Calculated properties

Within rev-vdW-DF2//r2SCAN+rVV10, the reaction Mg(C5H5)2(g) → MgC5H5* + C5H5* (dissociative adsorption; MgC5H5 goes to the In atom and C5H5 to the P atom) at two top atoms that surface each other across a trough (bare In and bare P) on clean InP(110) surface (1.47 nm² cell) (remark: r2SCAN+rVV10 missed its lab check on barriers; a lower path may exist) is found to have an activation barrier (from an intermediate) of 1.12 eV, a transition-state energy (relative to the separated reactants) of 0.17 eV, a reverse barrier (from an intermediate) of 0.25 eV and an overall barrier (largest rise from any state to a later one) of 1.12 eV.